1. freestanding Hf0.5Zr0.5O2 membrane with (100) faces and 8 cation layers, derived from the tetragonal P42/nmc polymorph, indices based on a 3.6 × 3.6 × 5.2 Å unit cell, alternating Hf/Zr layers, 1 substitution(s) of 2 Cl for one O per 37 Å² on each side: PBEsol on r2SCAN+rVV10 geometries (remark: not checked against measurements; the bare film is only metastable) E(products) − E(reactants) per O replaced by 2 Cl when the clean slab reacts with HCl and liberates H2O -2.521 eV
2. free-standing (001) slab of polar orthorhombic (Pca21) HfO2 with 3 cation layers, P ∥ c, 2 H2O(ads) per face and 1 H⁺ transferred (+ face → − face) per 26 Å² cell: r2SCAN on r2SCAN+rVV10 geometries (remark: not checked against measurements; the bare film is only metastable) ΔE_ads per cell for H2O on the clean film (negative for exothermic adsorption) -8.701 eV
3. a free-standing (011) film of 8 cation layers cut from polar orthorhombic (Pca21) ZrO2, polar axis c, with 3 × (O replaced by NH) on each face per 38 Å² cell: PBEsol on r2SCAN+rVV10 geometries (remark: not checked against measurements; includes the effect of the field from its faces' net charge; the bare film is only metastable) ΔE per O → NH substitution vs. the bare slab (NH3 in, H2O out, negative if favorable) 0.904 eV